| formula | symmetry | case | method | electron work function [eV] |
|---|---|---|---|---|
| Ca2CuFeO3S | - | thin film exposing the (100) face, ~8 Å thick | PBEsol | 3.86 |
| Ag3Zn3Al2 | C2/m | (010) surface plane, film 11.4 angstroms in thickness | SCAN+rVV10 | 4.62 |